Computed values

HISS predicts that H interstitial near the 4H-SiC(11-20)/nitrided SiO2 interface (6.8 Å into the 4H-SiC from interface 2, bonded to 1 C at charge +1, bonded to 4 Si at charge -1) (remark: one site in one model; a metastable level in HSE06; its depth differs with its charge; the same calculation in HSE06 missed its lab check) has a Fermi level above the 4H-SiC VBM at which charge states 0 and -1 have equal formation energy of 1.52 eV.